We ran r²SCAN on a pair of hydrogen interstitials in Cu (#225) (supercell of 108 sites, d(H–H) = 5.07 Å, no host neighbors in common, CN(H–Cu) = 6 each) and found that its change in the relaxation volume on pairing is 0.1 Å³, its largest displacement of a host atom is 0.04 Å, its Bader charge of H is -0.28 e and its shortest H-Cu distance is 1.82 Å.
When the first-order saddle point on the gas-phase potential energy surface for MoO2Br2 + Si(NH2)(OSiH3)3 → MoO2(NH2)Br + SiBr(OSiH3)3 (singlet path; second reactant: a molecular model of an amino group on oxide; surface modeled: silicon oxynitride) is calculated with ωB97X-D3(BJ) (remark: another of the model's groups binds in the highest saddle, which may lie too low), the magnitude of the imaginary frequency is 57 cm-1, the Mo-O distance (additional bond between the two reactants) is 2.36 Å, the Mo-O Mayer bond order (additional bond between the two reactants) is 0.21 and the total Hirshfeld charge on the first reactant's atoms is -0.01 e.
We ran transition-state theory on ωB97M(2)//PBE0-D3(BJ) with Lindemann falloff on the gas-phase reaction Al(CH3CH(CH2)CH3)2(acac) → Al(CH3C(O)CHC(CH2)O)(CH3CH(CH2)CH3) + CH3CH(CH3)CH3 (acac: acetylacetonate) (remark: the same calculation in ωB97M-V missed its lab check on main-group rates) and found that its log10 of the rate constant in s⁻¹ (300 °C, in 100 Pa of N2) is -8.4.
We ran rev-vdW-DF2//r²SCAN+rVV10 on the etch reaction InF3(s) + HCl(g) → InF2Cl(g) + HF(g) of bulk InF3 (R-3c) (remark: only r2SCAN+rVV10 has a lab check's verdict) and found that its overall reaction energy per atom removed is 2.31 eV.
We ran RPBE on r²SCAN+rVV10 geometries on Sb single atom on a free-standing 1H-WS2 monolayer with a single O-for-S substitution in the top S layer (remark: the same calculation in r2SCAN+rVV10 missed its lab check) and found that its binding energy (at its deepest site, against the free atom, positive if bound) is -0.13 eV, its energy relative to the free atom (at the transition state for passing through) is 7.89 eV, its energy relative to an adatom on the pristine sheet (at its deepest site) is 0.04 eV and its energy relative to an adatom on the pristine sheet (at the transition state for passing through) is 7.80 eV.
We ran harmonic transition-state theory on RPBE//rev-vdW-DF2 on the surface reaction H2O* + Cl* → HCl* + OH* on the Si-terminated Mo5Si3(110) surface and found that its log10 of the forward rate constant in s⁻¹ (200 °C, per site at unit coverages) is 4.6, its log10 of the forward rate constant in s⁻¹ (300 °C, per site at unit coverages) is 5.8, its log10 of the forward rate constant in s⁻¹ (400 °C, per site at unit coverages) is 6.7 and its log10 of the backward rate constant in s⁻¹ (300 °C, per site at unit coverages) is 9.8.
We ran r²SCAN on amorphous indium gallium zinc oxide (In:Ga:Zn = 3:2:1 in atomic ratio) with interstitial fluorine (charge state -1, F⁻ ion bound to In (2.17 Å) and In (2.17 Å)) (remark: a learned potential made the glass) and found that its highest harmonic wavenumber of the defect's atoms, with the host held is 415 cm-1 and its Bader charge of that F is -0.81 e.
When the gas-phase dissociation P(iPr)Cl2 → P(iPr)Cl + Cl is calculated with CCSD(T)//ωB97X-D3(BJ) (remark: not checked against measurements), the bond dissociation energy at 0 K is 3.44 eV.
We ran r²SCAN on near-interfacial V_O defect with one S atom added, a-SiO2 on a-InGaZnO4, model #2 (distance from interface 1 into the amorphous InGaZnO4: 1.2 Å) (remark: one site in one model; not checked against measurements) and found that its binding energy (positive if bound) relative to a free S atom (charge +1 before and after) is 3.76 eV.
When Al substituting for Cu at the coincidence interface of Al-terminated θ-CuAl2(001) with O-terminated α-quartz SiO2(0001) (one antisite atom per 1.08 nm², 3:5 coincidence of surface cells, 15° rotation, SiO2 strained by 3.5% and -0.4%) is calculated with r²SCAN (remark: this method missed its lab check; an idealized interface, with no sites tried inside the SiO2; the partner has distorted; the conductor would break within itself first; the fracture surfaces are metastable; the bare oxygen-rich face may have a lower form), the Rice-Wang change in the work of separation per antisite atom (negative if embrittling) (antisite atom on the CuAl2 fracture surface) is 0.14 eV and the change in the work of separation per area (antisite atom on the CuAl2 fracture surface) is 0.02 J/m².
When an isolated pair of neutral Ni and Ga atoms (lowest electronic state found, relative to the separate atoms) is calculated with scalar-relativistic LDA (remark: not checked against measurements), the interaction energy (0.6 Å apart) is 729.7 eV, the interaction energy (0.7 Å apart) is 429.2 eV, the interaction energy (0.8 Å apart) is 255.0 eV, the interaction energy (0.9 Å apart) is 152.5 eV, the interaction energy (1 Å apart) is 91.86 eV and the interaction energy (1.1 Å apart) is 54.26 eV.
When the gas-phase dissociative ionization e⁻ + GaMe2(NHtBu) → GaMe2 + NHtBu⁺ (rearranged) + 2 e⁻ is calculated with B2GP-PLYP-D3(BJ)//ωB97X-D3(BJ) (remark: not checked against measurements), the thermochemical threshold energy at 0 K is 8.68 eV.